Within r2SCAN, Au3In2Bi [Cmcm] is found to have an Au-5d N(EF) per eV per Au atom of 0.077, an In-5s N(EF) per eV per In atom of 0.11, an In-5p N(EF) per eV per In atom of 0.36, a Bi-6s N(EF) per eV per Bi atom of 0.033 and a Bi-6p N(EF) per eV per Bi atom of 0.41. BiScSbO6 [P-31c] was studied in r2SCAN, where its Bi-6s N(EF) per eV per Bi atom equals 0.59, its Bi-6p N(EF) per eV per Bi atom equals 0.017, its Sc-3d N(EF) per eV per Sc atom equals 0.084, its Sb-5s N(EF) per eV per Sb atom equals 0.011, its Sb-5p N(EF) per eV per Sb atom equals 0.038 and its O-2p N(EF) per eV per O atom equals 0.30. Within r2SCAN, ZrCuAg2 [Pmm2] is found to have a Zr-4d N(EF) per eV per Zr atom of 1.01, a Cu-3d N(EF) per eV per Cu atom of 0.096 and an Ag-4d N(EF) per eV per Ag atom of 0.039. Within r2SCAN, intermetallic ErPdIn [P-62m] is found to have an Er-5d N(EF) per eV per Er atom of 0.98, a Pd-4d N(EF) per eV per Pd atom of 0.17, an In-5s N(EF) per eV per In atom of 0.026 and an In-5p N(EF) per eV per In atom of 0.74. intermetallic LaYSn [I4/mmm] was studied in r2SCAN, where its La-5d N(EF) per eV per La atom equals 0.56, its La-4f N(EF) per eV per La atom equals 0.052, its Y-4d N(EF) per eV per Y atom equals 0.78, its Sn-5s N(EF) per eV per Sn atom equals 0.005 and its Sn-5p N(EF) per eV per Sn atom equals 0.12. Within r2SCAN, intermetallic La3Zn4Ga4 [Immm] is found to have a La-5d N(EF) per eV per La atom of 0.98, a La-4f N(EF) per eV per La atom of 0.084, a Zn-3d N(EF) per eV per Zn atom of 0.013, a Ga-4s N(EF) per eV per Ga atom of 0.018 and a Ga-4p N(EF) per eV per Ga atom of 0.43. LaNi2PN [Cmcm] was studied in r2SCAN, where its La-5d N(EF) per eV per La atom equals 0.17, its La-4f N(EF) per eV per La atom equals 0.11, its Ni-3d N(EF) per eV per Ni atom equals 0.84, its P-3p N(EF) per eV per P atom equals 0.45 and its N-2p N(EF) per eV per N atom equals 0.53. Within r2SCAN, the strontium aluminum silicide Sr2Al2Si [C2/m] is found to have a Sr-4d N(EF) per eV per Sr atom of 0.30, an Al-3p N(EF) per eV per Al atom of 0.25 and a Si-3p N(EF) per eV per Si atom of 0.12. intermetallic TaNbIrPt [Pmmm] was studied in r2SCAN, where its Ta-5d N(EF) per eV per Ta atom equals 0.75, its Nb-4d N(EF) per eV per Nb atom equals 0.94, its Ir-5d N(EF) per eV per Ir atom equals 0.33 and its Pt-5d N(EF) per eV per Pt atom equals 0.20. NbMo2Se4S2 [R3m] was studied in r²SCAN+rVV10, where its Nb-4d N(EF) per eV per Nb atom equals 1.57, its Mo-4d N(EF) per eV per Mo atom equals 0.11, its Se-4p N(EF) per eV per Se atom equals 0.033 and its S-3p N(EF) per eV per S atom equals 0.20. Within r²SCAN+rVV10, Sr3Pd2Bi3 [Cmcm] is found to have a Sr-4d N(EF) per eV per Sr atom of 0.20, a Pd-4d N(EF) per eV per Pd atom of 0.26, a Bi-6s N(EF) per eV per Bi atom of 0.026 and a Bi-6p N(EF) per eV per Bi atom of 0.41. intermetallic Nb3V3Sn2 [Pmm2] was studied in r2SCAN, where its Nb-4d N(EF) per eV per Nb atom equals 0.86, its V-3d N(EF) per eV per V atom equals 1.34, its Sn-5s N(EF) per eV per Sn atom equals 0.021 and its Sn-5p N(EF) per eV per Sn atom equals 0.18. Within r2SCAN, PrAgSn [P63mc] is found to have a Pr-5d N(EF) per eV per Pr atom of 0.27, an Ag-4d N(EF) per eV per Ag atom of 0.023, a Sn-5s N(EF) per eV per Sn atom of 0.002 and a Sn-5p N(EF) per eV per Sn atom of 0.072. Within r2SCAN, the cesium chromium hydride CsCrH3 [P63/mmc] is found to have a Cr-3d N(EF) per eV per Cr atom of 0.18 and a H-1s N(EF) per eV per H atom of 0.036. intermetallic BaRhPtBi2 [P21/m] was studied in r²SCAN+rVV10, where its Ba-5d N(EF) per eV per Ba atom equals 0.40, its Rh-4d N(EF) per eV per Rh atom equals 0.90, its Pt-5d N(EF) per eV per Pt atom equals 0.28, its Bi-6s N(EF) per eV per Bi atom equals 0.047 and its Bi-6p N(EF) per eV per Bi atom equals 0.46. Sc2Fe3Ge [P63/mmc] was studied in r2SCAN, where its Sc-3d N(EF) per eV per Sc atom equals 0.091, its Fe-3d N(EF) per eV per Fe atom equals 0.21, its Ge-4s N(EF) per eV per Ge atom equals 0.009 and its Ge-4p N(EF) per eV per Ge atom equals 0.061. Within r2SCAN, YMg3Cu [Cmmm] is found to have an Y-4d N(EF) per eV per Y atom of 1.37 and a Cu-3d N(EF) per eV per Cu atom of 0.071. the lithium tantalum vanadium selenide Li2TaVSe4 [P-6m2] was studied in r2SCAN, where its Ta-5d N(EF) per eV per Ta atom equals 0.42, its V-3d N(EF) per eV per V atom equals 0.52 and its Se-4p N(EF) per eV per Se atom equals 0.058. Within r²SCAN+rVV10, the bismuth chromium telluride BiCrTe2 [R-3m] is found to have a Bi-6s N(EF) per eV per Bi atom of 0.015, a Bi-6p N(EF) per eV per Bi atom of 0.55, a Cr-3d N(EF) per eV per Cr atom of 0.10, a Te-5s N(EF) per eV per Te atom of 0.004 and a Te-5p N(EF) per eV per Te atom of 0.21. intermetallic Ag2ZrIn [Fm-3m] was studied in r2SCAN, where its Ag-4d N(EF) per eV per Ag atom equals 0.052, its Zr-4d N(EF) per eV per Zr atom equals 0.95, its In-5s N(EF) per eV per In atom equals 0.012 and its In-5p N(EF) per eV per In atom equals 0.20. Within r2SCAN, intermetallic Y2Pt5Cu5 [Pmmm] is found to have an Y-4d N(EF) per eV per Y atom of 0.48, a Pt-5d N(EF) per eV per Pt atom of 0.31 and a Cu-3d N(EF) per eV per Cu atom of 0.11. intermetallic Pt3Zn2Al [Cmmm] was studied in r2SCAN, where its Pt-5d N(EF) per eV per Pt atom equals 0.14, its Zn-3d N(EF) per eV per Zn atom equals 0.007 and its Al-3p N(EF) per eV per Al atom equals 0.22. Within r2SCAN, the strontium silver gold nitride Sr4AgAuN2 [Amm2] is found to have a Sr-4d N(EF) per eV per Sr atom of 0.033, an Ag-4d N(EF) per eV per Ag atom of 0.003, an Au-5d N(EF) per eV per Au atom of 0.004 and a N-2p N(EF) per eV per N atom of 0.048. Co3Pt [I4/mmm] was studied in r2SCAN, where its Co-3d N(EF) per eV per Co atom equals 0.91 and its Pt-5d N(EF) per eV per Pt atom equals 0.35. Within r2SCAN, the zirconium palladium arsenide Zr4PdAs [P4/mcc] is found to have a Zr-4d N(EF) per eV per Zr atom of 1.01, a Pd-4d N(EF) per eV per Pd atom of 0.16, an As-4s N(EF) per eV per As atom of 0.028 and an As-4p N(EF) per eV per As atom of 0.11. Within r2SCAN, LaZrGe [I4/mmm] is found to have a La-5d N(EF) per eV per La atom of 0.54, a La-4f N(EF) per eV per La atom of 0.052, a Zr-4d N(EF) per eV per Zr atom of 0.93, a Ge-4s N(EF) per eV per Ge atom of 0.008 and a Ge-4p N(EF) per eV per Ge atom of 0.16. Within r2SCAN, Chevrel-phase YMo6S8 [R-3] is found to have an Y-4d N(EF) per eV per Y atom of 0.14, a Mo-4d N(EF) per eV per Mo atom of 0.64 and a S-3p N(EF) per eV per S atom of 0.17. Within r2SCAN, the barium gold aluminum germanide BaAuAl2Ge [I4mm] is found to have a Ba-5d N(EF) per eV per Ba atom of 0.37, an Au-5d N(EF) per eV per Au atom of 0.068, an Al-3p N(EF) per eV per Al atom of 0.27, a Ge-4s N(EF) per eV per Ge atom of 0.014 and a Ge-4p N(EF) per eV per Ge atom of 0.17. Within r2SCAN, intermetallic BaLaIn2 [P4/mmm] is found to have a Ba-5d N(EF) per eV per Ba atom of 0.49, a La-5d N(EF) per eV per La atom of 0.59, a La-4f N(EF) per eV per La atom of 0.065, an In-5s N(EF) per eV per In atom of 0.043 and an In-5p N(EF) per eV per In atom of 0.41. Within r2SCAN, the barium strontium platinum boride BaSr2Pt7B2 [R-3m] is found to have a Ba-5d N(EF) per eV per Ba atom of 0.15, a Sr-4d N(EF) per eV per Sr atom of 0.21, a Pt-5d N(EF) per eV per Pt atom of 0.13 and a B-2p N(EF) per eV per B atom of 0.22. Within r2SCAN, PuHSe [P-6m2] is found to have a Pu-6d N(EF) per eV per Pu atom of 0.018, a Pu-5f N(EF) per eV per Pu atom of 0.33, a H-1s N(EF) per eV per H atom of 0.00 and a Se-4p N(EF) per eV per Se atom of 0.025. Within r2SCAN, the molybdenum silicide Mo5Si3 [P63/mcm] is found to have a Mo-4d N(EF) per eV per Mo atom of 1.22 and a Si-3p N(EF) per eV per Si atom of 0.067.